We ran PBEsol on r2SCAN geometries on K on Cu's site in amorphous Cu50Ta50 (mean over sites) (remark: not checked against measurements; a learned potential made the glass; only 1 site gave a value; sites were chosen for an easy hop of the host's atom) and found that its vacancy-mediated migration barrier into an adjacent Cu vacancy is 0.24 eV.